- rutile manganese(II) fluoride: PBE+U (remark: the highest polar mode's) zone-center transverse-optic mode frequency ω_TO 320 cm^-1
- tetragonal BiOI [P4/nmm]: DFT-LDA (remark: the highest polar mode's) zone-center transverse-optic mode frequency ω_TO 440 cm^-1
- ZnAl2O4 spinel [Fd-3m]: DFT (PBE) (remark: the highest polar mode's) zone-center transverse-optic mode frequency ω_TO 622 cm^-1
- rock-salt rubidium bromide: HSE06 hybrid DFT zone-center transverse-optic mode frequency ω_TO 79.6 cm^-1; vs measured: zone-centre TO phonon = 89.7 cm⁻¹
- ytterbium telluride (YbTe) [Fm-3m]: vdW-DF3-opt2 zone-center transverse-optic mode frequency ω_TO 121 cm^-1; vs measured: zone-centre TO phonon = 98 cm⁻¹ (IR)
- rock-salt barium selenide: DFT (PBEsol) zone-center transverse-optic mode frequency ω_TO 107 cm^-1; vs measured: zone-centre TO phonon = 100 cm⁻¹
- diamond cubic tin: rev-vdW-DF2 zone-center transverse-optic mode frequency ω_TO 175 cm^-1, longitudinal-optical (LO) phonon frequency at the Brillouin zone center 175 cm^-1; vs measured: zone-centre TO phonon = 197 cm⁻¹ (α-Sn, diamond structure, degenerate with LO), zone-centre LO phonon = 6 THz (α (diamond type))
- europium(II) fluoride (EuF₂) [Fm-3m]: BEEF-vdW zone-center transverse-optic mode frequency ω_TO 157 cm^-1; vs measured: zone-centre TO phonon = 194 cm⁻¹ (fluorite, infrared-active F1u mode)
- rock-salt rubidium chloride: r2SCAN+D3 zone-center transverse-optic mode frequency ω_TO 124 cm^-1; vs measured: zone-centre TO phonon = 118 cm⁻¹ (single crystal, far-infrared absorption)
- chalcopyrite zinc tin phosphide: r2SCAN+D3 (remark: the highest polar mode's) zone-center transverse-optic mode frequency ω_TO 363 cm^-1
- rock-salt LaS [Fm-3m]: PBE0 zone-center transverse-optic mode frequency ω_TO 265 cm^-1
- m-gallium telluride: PBE+D3 (remark: the highest polar mode's) zone-center transverse-optic mode frequency ω_TO 269 cm^-1
- B1 calcium oxide: r2SCAN+D4 zone-center transverse-optic mode frequency ω_TO 288 cm^-1; vs measured: zone-centre TO phonon = 286 cm⁻¹ (cubic, infrared reflectance)
- γ-copper(I) bromide: HSEsol zone-center transverse-optic mode frequency ω_TO 143 cm^-1; vs measured: zone-centre TO phonon = 133 cm⁻¹ (zincblende, single crystal, Raman scattering)
- cubic zinc sulfide: rVV10 zone-center transverse-optic mode frequency ω_TO 259 cm^-1; vs measured: zone-centre TO phonon = 274 cm⁻¹ (zincblende)
- rock-salt RbF [Fm-3m]: BEEF-vdW zone-center transverse-optic mode frequency ω_TO 125 cm^-1; vs measured: zone-centre TO phonon = 160 cm⁻¹ (far-infrared spectroscopy)